Computed values

According to r2SCAN+rVV10, melt-quenched amorphous silicon phosphorus lanthanum oxide (Si0.78P0.12La0.1O2.01) (remark: a learned potential made the glass) has a dens. of 2.671 g/cm³, an elastic modulus (E) of 61.9 GPa, a ⟨CN_cation⟩ of 4.21, an average bond distance of 1.730 Å and a formation energy of -2.96 eV/atom. At the r2SCAN+rVV10 level, amorphous Hf56Ta32Ti12 oxide (remark: a learned potential made the glass) shows a dens. of 8.272 g/cm³, an elastic modulus (E) of 125 GPa, a ⟨CN_cation⟩ of 6.13, an average bond distance of 2.049 Å and a formation energy of -3.42 eV/atom. According to r2SCAN+rVV10, amorphous Sb10Te79Se11 (remark: a learned potential made the glass) has a dens. of 5.712 g/cm³, an elastic modulus (E) of 19.6 GPa, an average coordination number of 2.36, an average bond distance of 2.825 Å and a formation energy of 0.0735 eV/atom. At the r2SCAN+rVV10 level, melt-quenched amorphous HfAlZrON (21.6 at.% Hf, 9.9 at.% Al, 6.5 at.% Zr, 44 at.% O and 18 at.% N) (remark: a learned potential made the glass) shows a dens. of 7.779 g/cm³, an elastic modulus (E) of 169 GPa, a ⟨CN_cation⟩ of 5.69, an average bond distance of 2.076 Å and a formation energy of -2.97 eV/atom. At the r2SCAN+rVV10 level, melt-quenched amorphous hafnium tungsten oxide (W/(Hf+W) = 0.4) (remark: a learned potential made the glass) shows a dens. of 7.270 g/cm³, an elastic modulus (E) of 79.1 GPa, a ⟨CN_cation⟩ of 5.82, an average bond distance of 2.008 Å and a formation energy of -3.00 eV/atom. At the DFT-r2SCAN level, amorphous Zr57Ni31Y12 (remark: a learned potential made the glass) shows a dens. of 6.696 g/cm³, an average coordination number of 12.2, an average bond distance of 3.055 Å and a formation energy of -0.151 eV/atom. At the DFT-r2SCAN level, a-Fe-B-Cr (23 at.% B and 9 at.% Cr, balance Fe) (remark: a learned potential made the glass) shows a dens. of 7.185 g/cm³, an average coordination number of 12.1, an average bond distance of 2.463 Å and a formation energy of 0.0513 eV/atom. According to r2SCAN+rVV10, amorphous In70Ge30 oxide (remark: a learned potential made the glass) has a dens. of 6.250 g/cm³, an elastic modulus (E) of 106 GPa, a ⟨CN_cation⟩ of 5.44, an average bond distance of 2.075 Å and a formation energy of -1.78 eV/atom. According to r2SCAN+rVV10, melt-quenched amorphous lanthanum yttrium tantalum oxide (Y/(La+Y+Ta) = 0.39, Ta/(La+Y+Ta) = 0.21) (remark: a learned potential made the glass) has a dens. of 6.400 g/cm³, an elastic modulus (E) of 93.5 GPa, a ⟨CN_cation⟩ of 6.53, an average bond distance of 2.321 Å and a formation energy of -3.64 eV/atom. According to r2SCAN+rVV10, melt-quenched amorphous tin indium silicon aluminum oxide (In/(Sn+In+Si+Al) = 0.27, Si/(Sn+In+Si+Al) = 0.25, Al/(Sn+In+Si+Al) = 0.06) (remark: a learned potential made the glass) has a dens. of 5.488 g/cm³, an elastic modulus (E) of 104 GPa, a ⟨CN_cation⟩ of 5.26, an average bond distance of 1.994 Å and a formation energy of -2.13 eV/atom. At the r2SCAN+rVV10 level, amorphous Si71B29 oxynitride with 61% N (remark: a learned potential made the glass) shows a dens. of 2.622 g/cm³, an elastic modulus (E) of 163 GPa, a ⟨CN_cation⟩ of 3.71, an average bond distance of 1.642 Å and a formation energy of -1.63 eV/atom. According to r2SCAN+rVV10, melt-quenched amorphous Hf-Ti-O (cation ratio Hf:Ti = 72:28) (remark: a learned potential made the glass) has a dens. of 8.090 g/cm³, an elastic modulus (E) of 145 GPa, a ⟨CN_cation⟩ of 6.29, an average bond distance of 2.069 Å and a formation energy of -3.61 eV/atom. At the r2SCAN+rVV10 level, amorphous B60Mg22Zr18 oxide (remark: a learned potential made the glass) shows a dens. of 3.095 g/cm³, an elastic modulus (E) of 78.7 GPa, a ⟨CN_cation⟩ of 4.21, an average bond distance of 1.776 Å and a formation energy of -2.86 eV/atom. According to r2SCAN+rVV10, melt-quenched amorphous tantalum titanium oxide (Ta0.87Ti0.13O2.435) (remark: a learned potential made the glass) has a dens. of 7.235 g/cm³, an elastic modulus (E) of 102 GPa, a ⟨CN_cation⟩ of 5.74, an average bond distance of 1.959 Å and a formation energy of -3.05 eV/atom. According to r2SCAN+rVV10, amorphous As8Te58S34 (remark: a learned potential made the glass) has a dens. of 4.760 g/cm³, an elastic modulus (E) of 18.3 GPa, an average coordination number of 2.24, an average bond distance of 2.577 Å and a formation energy of 0.103 eV/atom. At the r2SCAN+rVV10 level, amorphous Si58Al37B5 oxide (remark: a learned potential made the glass) shows a dens. of 2.381 g/cm³, an elastic modulus (E) of 73.4 GPa, a ⟨CN_cation⟩ of 4.00, an average bond distance of 1.671 Å and a formation energy of -3.00 eV/atom. According to r2SCAN+rVV10, amorphous Si68La26B6 oxynitride with 45% N (remark: a learned potential made the glass) has a dens. of 3.849 g/cm³, an elastic modulus (E) of 101 GPa, a ⟨CN_cation⟩ of 4.66, an average bond distance of 2.014 Å and a formation energy of -2.27 eV/atom. According to r2SCAN+rVV10, amorphous Al61Nb39 oxide (remark: a learned potential made the glass) has a dens. of 3.935 g/cm³, an elastic modulus (E) of 125 GPa, a ⟨CN_cation⟩ of 5.08, an average bond distance of 1.888 Å and a formation energy of -3.05 eV/atom. At the r2SCAN+rVV10 level, melt-quenched amorphous IGTO (Ga:In:Sn = 36:33:31) (remark: a learned potential made the glass) shows a dens. of 6.240 g/cm³, an elastic modulus (E) of 117 GPa, a ⟨CN_cation⟩ of 5.36, an average bond distance of 2.043 Å and a formation energy of -1.85 eV/atom. According to r2SCAN+rVV10, melt-quenched amorphous indium hafnium oxide (In0.86Hf0.14O1.57) (remark: a learned potential made the glass) has a dens. of 7.363 g/cm³, an elastic modulus (E) of 122 GPa, a ⟨CN_cation⟩ of 5.76, an average bond distance of 2.153 Å and a formation energy of -2.09 eV/atom. At the r2SCAN+rVV10 level, melt-quenched amorphous Te-Ge-As (42 at.% Ge and 13 at.% As, balance Te) (remark: a learned potential made the glass) shows a dens. of 5.387 g/cm³, an elastic modulus (E) of 29.0 GPa, an average coordination number of 2.99, an average bond distance of 2.635 Å and a formation energy of 0.0735 eV/atom. According to r2SCAN+rVV10, melt-quenched amorphous tantalum silicon oxide (Ta0.93Si0.07O2.465) (remark: a learned potential made the glass) has a dens. of 7.032 g/cm³, an elastic modulus (E) of 85.3 GPa, a ⟨CN_cation⟩ of 5.38, an average bond distance of 1.928 Å and a formation energy of -3.01 eV/atom. According to r2SCAN+rVV10, melt-quenched amorphous aluminum silicon tantalum oxide (Si/(Al+Si+Ta) = 0.26, Ta/(Al+Si+Ta) = 0.13) (remark: a learned potential made the glass) has a dens. of 3.800 g/cm³, an elastic modulus (E) of 123 GPa, a ⟨CN_cation⟩ of 4.63, an average bond distance of 1.802 Å and a formation energy of -3.10 eV/atom. At the r2SCAN+rVV10 level, melt-quenched amorphous AlYSrON (23.3 at.% Al, 15.5 at.% Y, 4.3 at.% Sr, 45.5 at.% O and 11.4 at.% N) (remark: a learned potential made the glass) shows a dens. of 4.062 g/cm³, an elastic modulus (E) of 120 GPa, a ⟨CN_cation⟩ of 5.08, an average bond distance of 2.134 Å and a formation energy of -3.03 eV/atom.